{"compound": "Sc2BiO2", "space_group": "I4/mmm", "system": "(101) slab, 7.0 Å thick layer", "method": "DFT (PBEsol)", "remark": "doubtful", "density of electronic states g(E) within roughly 0.2 eV on either side of the Fermi level [states/eV per atom]": 0.204}
{"compound": "Mg2YAs2", "system": "(11-20) surface slab, ~11 Å thick, indexed on the ordered crystal's axes, outermost Mg replaced by Al", "method": "HISS+SOC", "density of electronic states g(E) within roughly 0.2 eV on either side of the Fermi level [states/eV per atom]": 0.185}
{"compound": "MgZrNi2", "space_group": "Amm2", "system": "(010) surface, 6.7 Å film", "method": "HSE06 hybrid DFT", "density of electronic states g(E) within roughly 0.2 eV on either side of the Fermi level [states/eV per atom]": 0.717}
{"compound": "Ag2GaAl4", "space_group": "R-3m", "method": "MS-PBEl", "remark": "doubtful", "density of electronic states g(E) within roughly 0.2 eV on either side of the Fermi level [states/eV per atom]": 0.316}
{"compound": "TaWMo4", "space_group": "Cmmm", "system": "(100) slab, 6.7 Å thick layer", "method": "MS-PBEl", "density of electronic states g(E) within roughly 0.2 eV on either side of the Fermi level [states/eV per atom]": 1.048}
{"compound": "Sc3CoCu2", "space_group": "Cmmm", "method": "DFT (PBEsol)", "density of electronic states g(E) within roughly 0.2 eV on either side of the Fermi level [states/eV per atom]": 0.689, "spin polarisation of the electronic states near the Fermi level [%]": 1.75, "highest spin moment of any atom [μB]": 0.279}
{"compound": "Ti5WGe2Si2", "space_group": "Cmmm", "system": "(010) surface, 4.4 Å film", "method": "r2SCAN+SOC", "density of electronic states g(E) within roughly 0.2 eV on either side of the Fermi level [states/eV per atom]": 0.643}
{"compound": "MgZrPdZn", "space_group": "F-43m", "system": "(110) surface, 18.3 Å film", "method": "DFT (PBEsol)", "density of electronic states g(E) within roughly 0.2 eV on either side of the Fermi level [states/eV per atom]": 0.546}
{"compound": "Sc4ZrRu5", "space_group": "P4/mmm", "method": "r2SCAN+SOC", "density of electronic states g(E) within roughly 0.2 eV on either side of the Fermi level [states/eV per atom]": 0.691}
{"compound": "Ni2Si", "space_group": "P-62m", "system": "(10-10) slab, 16.6 Å thick layer", "method": "r2SCAN meta-GGA", "density of electronic states g(E) within roughly 0.2 eV on either side of the Fermi level [states/eV per atom]": 0.445}
{"compound": "SrAg2Al2", "space_group": "P4/nmm", "method": "r2SCAN+SOC", "density of electronic states g(E) within roughly 0.2 eV on either side of the Fermi level [states/eV per atom]": 0.464}
{"compound": "BaPt2Ga2", "system": "(100) surface slab, thickness ~9 Å, Al replacing the outermost Ga atoms", "method": "DFT (PBEsol)", "density of electronic states g(E) within roughly 0.2 eV on either side of the Fermi level [states/eV per atom]": 0.474}
{"compound": "Y5CuTe4", "space_group": "I4/m", "method": "DFT (PBEsol)", "density of electronic states g(E) within roughly 0.2 eV on either side of the Fermi level [states/eV per atom]": 0.470, "Hill-averaged shear modulus GH [GPa]": 34.50, "VRH-averaged elastic modulus E [GPa]": 88.00, "elastic modulus C11 [GPa]": 134.1, "elastic modulus C12 [GPa]": 39.04, "elastic modulus C13 [GPa]": 18.02}
{"compound": "NbNiSi", "space_group": "P4/nmm", "method": "DFT (PBEsol)", "density of electronic states g(E) within roughly 0.2 eV on either side of the Fermi level [states/eV per atom]": 0.798, "Hill-averaged shear modulus GH [GPa]": 112.0, "VRH-averaged elastic modulus E [GPa]": 287.0, "elastic modulus C11 [GPa]": 320.6, "elastic modulus C12 [GPa]": 168.8, "elastic modulus C13 [GPa]": 153.6}
{"compound": "CaNi4Si2", "space_group": "P4_2/mnm", "system": "(001) slab, 9.0 Å thick layer", "method": "r2SCAN meta-GGA", "density of electronic states g(E) within roughly 0.2 eV on either side of the Fermi level [states/eV per atom]": 0.672}
{"compound": "TiNbGe", "space_group": "I4/mmm", "system": "(100) slab, 11.2 Å thick layer", "method": "r2SCAN meta-GGA", "density of electronic states g(E) within roughly 0.2 eV on either side of the Fermi level [states/eV per atom]": 0.864}
{"compound": "hexagonal close-packed Ba", "system": "(10-10) slab, 15.0 Å thick layer", "method": "r2SCAN meta-GGA", "density of electronic states g(E) within roughly 0.2 eV on either side of the Fermi level [states/eV per atom]": 1.793}
{"compound": "Sr4Mg3Al", "space_group": "P4/mmm", "system": "(110) slab, 8.6 Å thick layer", "method": "r2SCAN+rVV10", "remark": "doubtful", "density of electronic states g(E) within roughly 0.2 eV on either side of the Fermi level [states/eV per atom]": 1.032}
{"compound": "Sc3PdAg2", "space_group": "P4/mmm", "method": "HSE06 hybrid DFT", "density of electronic states g(E) within roughly 0.2 eV on either side of the Fermi level [states/eV per atom]": 0.610}
{"compound": "Nb4SiBi2", "space_group": "I4/mcm", "system": "(101) surface, 11.1 Å film", "method": "GAM", "density of electronic states g(E) within roughly 0.2 eV on either side of the Fermi level [states/eV per atom]": 0.785}
{"compound": "Y2RhNiAl", "space_group": "Imm2", "system": "(100) slab, 8.2 Å thick layer", "method": "r2SCAN+rVV10", "density of electronic states g(E) within roughly 0.2 eV on either side of the Fermi level [states/eV per atom]": 0.805}
{"compound": "Zr3Fe2Rh", "system": "(110) surface slab, ~9 Å thick ({110} of the parent cubic lattice)", "method": "r2SCAN meta-GGA", "density of electronic states g(E) within roughly 0.2 eV on either side of the Fermi level [states/eV per atom]": 0.755, "spin polarisation of the electronic states near the Fermi level [%]": -29.83, "highest spin moment of any atom [μB]": 2.432}
{"compound": "TiNi2Ga", "space_group": "P4/mmm", "method": "r2SCAN meta-GGA", "density of electronic states g(E) within roughly 0.2 eV on either side of the Fermi level [states/eV per atom]": 0.738, "average electron speed at the Fermi level [10⁵ m/s]": 2.905}
{"compound": "Ti3Al7", "space_group": "C2/m", "system": "(110) slab, 15.0 Å thick layer", "method": "r2SCAN+rVV10", "density of electronic states g(E) within roughly 0.2 eV on either side of the Fermi level [states/eV per atom]": 0.460}